Calculated properties

C [Fd-3m], Mg on C's site next to a vacancy of C, charge -3, spin 1/2, about Ci symmetry, nucleus: C with 4 C at 1.53 to 1.55 Å, 2.42 Å from the atom with the most spin, mean of 4 alike
functional: DD-PBE0 on HSE06 geometries
isotropic HFCC for ¹³C: 8.74 MHz
dipolar part of the ¹³C hyperfine interaction, (A∥ − A_iso)/2: 1.68 MHz
integrated spin magnetization in the atom's Voronoi volume: 0.012 electrons

4H-SiC [P63mc], F on C's site next to Sc on Si's site, 4H polytype, charge +1, spin 1/2, on the hexagonal site of C and the quasi-cubic site of Si, about Cs symmetry, nucleus: C with 4 Si at 1.86 to 1.90 Å, 1.86 Å from the atom with the most spin, mean of 2 alike
functional: hybrid DFT (HSE06)
isotropic HFCC for ¹³C: 6.33 MHz
dipolar part of the ¹³C hyperfine interaction, (A∥ − A_iso)/2: 3.80 MHz
integrated spin magnetization in the atom's Voronoi volume: 0.036 electrons
net s-electron spin within the atom's projector augmented-wave sphere: 0.001 electrons
p contribution to the site's PAW-sphere spin magnetisation: 0.014 electrons